Within DD-PBE0 on HSE06 geometries, an Al_Si-Pt_Si pair in Si (charge 0, spin 1/2, about C1 symmetry, nucleus: Si with 4 Si at 2.34 to 2.35 Å, 6.12 Å from the atom with the most spin, mean of 2 alike) is found to have an integrated spin magnetization in the atom's Voronoi volume of 0.036 electrons.

An In_Si center in 4H-SiC (4H polytype, charge 0, spin 1/2, on the hexagonal site of Si, about C1 symmetry, nucleus: Si with 4 C at 1.86 to 1.89 Å, 5.01 Å from the atom with the most spin) was studied in r2SCAN on HSE06 geometries, where its integrated spin magnetization in the atom's Voronoi volume equals 0.009 electrons.

Within HSE06, Si on Hf's site in HfO2 (Pca21) (charge +1, spin 1/2, about C1 symmetry, nucleus: Hf with 7 O at 2.10 to 2.24 Å, 3.62 Å from the atom with the most spin) (remark: the electron may be partly the host's own) is found to have an integrated spin magnetization in the atom's Voronoi volume of -0.001 electrons and an integrated d spin density inside the atomic PAW sphere of -0.001 electrons.

Within DD-PBE0 on HSE06 geometries, a B_Si-B_Si pair in beta-Si3N4 (charge -1, spin 1/2, about Cs symmetry, nucleus: Si with 4 N at 1.73 to 1.81 Å, 1.81 Å from the atom with the most spin) is found to have an integrated spin magnetization in the atom's Voronoi volume of 0.005 electrons.

A Be_Si center in alpha-quartz SiO2 (charge -1, spin 1/2, about C1 symmetry, nucleus: Si with 4 O at 1.61 to 1.62 Å, 4.25 Å from the atom with the most spin) was studied in HSE06, where its integrated spin magnetization in the atom's Voronoi volume equals 0.001 electrons and its net p-electron spin within the atom's projector augmented-wave sphere equals 0.001 electrons.